RPBE on rescaled r2SCAN geometries run on NiSi (space group Pnma, no. 62), As-As pair (As on Si's site), MnP-type structure, 96-site supercell (remark: not checked against measurements; only an order of magnitude, with no vibrational entropy) finished: base-10 logarithm of the mass-action constant for pair formation at 100 °C (dilute solution, concentrations per host atom) = 1.0, base-10 logarithm of the mass-action constant for pair formation at 400 °C (dilute solution, concentrations per host atom) = 0.9
RPBE on rescaled r2SCAN geometries run on Rh (space group Fm-3m), Cu-N pair (Cu on Rh's site and interstitial N), 108-site supercell (remark: not checked against measurements; only an order of magnitude, with no vibrational entropy) finished: base-10 logarithm of the mass-action constant for pair formation at 100 °C (dilute solution, concentrations per host atom) = 3.3, base-10 logarithm of the mass-action constant for pair formation at 400 °C (dilute solution, concentrations per host atom) = 2.4
RPBE on rescaled r2SCAN geometries run on Ru (space group P6₃/mmc, no. 194), Cl-O pair (Cl off-centre on a vacant Ru site and interstitial O), 96-atom host supercell (remark: not checked against measurements; may include binding to the vacancy beside Cl; the interaction reaches far, so further shells and periodic images may matter; only an order of magnitude, with no vibrational entropy) finished: base-10 logarithm of the mass-action constant for pair formation at 100 °C (dilute solution, concentrations per host atom) = 18.7, base-10 logarithm of the mass-action constant for pair formation at 400 °C (dilute solution, concentrations per host atom) = 10.2
r²SCAN run on Mo (space group Im3̄m, no. 229), Ta-C pair (Ta on Mo's site and interstitial C), 108-atom host supercell (remark: not checked against measurements; only an order of magnitude, with no vibrational entropy) finished: base-10 logarithm of the mass-action constant for pair formation at 100 °C (dilute solution, concentrations per host atom) = 2.8, base-10 logarithm of the mass-action constant for pair formation at 400 °C (dilute solution, concentrations per host atom) = 1.9
RPBE on rescaled r2SCAN geometries run on Co (space group Fm3̄m, no. 225), Ti-N pair (Ti on Co's site and interstitial N), 108-atom host supercell (remark: not checked against measurements; only an order of magnitude, with no vibrational entropy) finished: base-10 logarithm of the mass-action constant for pair formation at 100 °C (dilute solution, concentrations per host atom) = 5.8, base-10 logarithm of the mass-action constant for pair formation at 400 °C (dilute solution, concentrations per host atom) = 3.6
RPBE on rescaled r2SCAN geometries run on Ag (space group Fm3̄m, no. 225), In-Ni pair (In on Ag's site and Ni on Ag's site), 108-atom host supercell (remark: not checked against measurements; only an order of magnitude, with no vibrational entropy) finished: base-10 logarithm of the mass-action constant for pair formation at 100 °C (dilute solution, concentrations per host atom) = 2.2, base-10 logarithm of the mass-action constant for pair formation at 400 °C (dilute solution, concentrations per host atom) = 1.7
RPBE on rescaled r2SCAN geometries run on Nb (space group Im3̄m, no. 229), Ta-O pair (Ta on Nb's site and interstitial O), 108-atom host supercell (remark: not checked against measurements; only an order of magnitude, with no vibrational entropy) finished: base-10 logarithm of the mass-action constant for pair formation at 100 °C (dilute solution, concentrations per host atom) = 1.0, base-10 logarithm of the mass-action constant for pair formation at 400 °C (dilute solution, concentrations per host atom) = 0.7
r²SCAN run on Ir (space group Fm3̄m, no. 225), Mn-N pair (Mn on Ir's site and interstitial N), 108-atom host supercell (remark: not checked against measurements; the functionals find different magnetic states; only an order of magnitude, with no vibrational entropy) finished: base-10 logarithm of the mass-action constant for pair formation at 100 °C (dilute solution, concentrations per host atom) = 8.1, base-10 logarithm of the mass-action constant for pair formation at 400 °C (dilute solution, concentrations per host atom) = 4.8
RPBE on rescaled r2SCAN geometries run on Al (space group Fm3̄m, no. 225), Mn-F pair (Mn on Al's site and F off-centre on a vacant Al site), 108-atom host supercell (remark: not checked against measurements; may include binding to the vacancy beside F; may not be converged with the k-mesh; only an order of magnitude, with no vibrational entropy) finished: base-10 logarithm of the mass-action constant for pair formation at 100 °C (dilute solution, concentrations per host atom) = 1.6, base-10 logarithm of the mass-action constant for pair formation at 400 °C (dilute solution, concentrations per host atom) = 1.3